[PET-MAD-S 1.6+D3(BJ) (machine-learned potential)] SnGe2S3Se3 (space group P31m): compression modulus = 42 GPa
[PET-OMat-S+D3(BJ) (machine-learned potential)] Ga2TeSe (space group P-6m2): compression modulus = 30 GPa
[PET-OMat-S+D3(BJ) (machine-learned potential)] Co4Sb3AsS4 (space group R3): compression modulus = 136 GPa
[SevenNet-0 (machine-learned potential)] SnGeSi2O8 (space group Pm): compression modulus = 245 GPa
[PET-OMat-S (machine-learned potential)] ZnCd₄SSe₂Te₂ (space group #8): compression modulus = 43 GPa
[GFN1-xTB (tight binding)] Ti4CN3 (space group Pm-3m): compression modulus = 248 GPa
[SevenNet-0+D3(BJ) (machine-learned potential)] SnGe₃Si₂N₈ (space group #6): compression modulus = 147 GPa
[PET-MAD-S 1.6+D3(BJ) (machine-learned potential)] In4YGaAl6N12 (space group P1): compression modulus = 175 GPa
[PBEsol+D3(BJ)] Na₄BrCl₃ (space group #221): compression modulus = 28 GPa
[PBEsol] Al2AsSb (space group P3m1): compression modulus = 61 GPa
[SevenNet-0 (machine-learned potential)] NaLi₇HfO₆ (space group #1): compression modulus = 73 GPa
[r²SCAN] SiGe₇ (space group #215): compression modulus = 75 GPa
[PBE] Cs₃KBr₄ (space group #229): compression modulus = 13 GPa
[PET-OMat-S (machine-learned potential)] SnSiGe₂ (space group #115): compression modulus = 55 GPa
[EAM (force field)] L12 Ag₃Au: compression modulus = 113 GPa
[r²SCAN] Ta3NbC4 (space group Pm-3m): compression modulus = 333 GPa
[MACE-MPA-0 (machine-learned potential)] VCoSi (space group #216): compression modulus = 193 GPa
[MACE-MPA-0 (machine-learned potential)] NaCd₂Ga (space group #216): compression modulus = 29 GPa
[PET-OMat-S (machine-learned potential)] Ta₂Nb₂As₄Sb₃P (space group #8): compression modulus = 113 GPa
[PET-OMat-S (machine-learned potential)] MnCoB4 (space group Pmm2): compression modulus = 276 GPa
[PET-OMat-S (machine-learned potential)] Al₄In₂As₅P (space group #8): compression modulus = 63 GPa
[PET-OMAD-S (machine-learned potential)] Ca2AuN (space group Cmcm): compression modulus = 62 GPa
[PBEsol] galena (PbS) (space group Fm-3m): compression modulus = 60 GPa [measured: bulk modulus 62 GPa (cubic, polycrystal, 293 K)]
[PBEsol] SrCaAu₄O₈ (space group #82): compression modulus = 108 GPa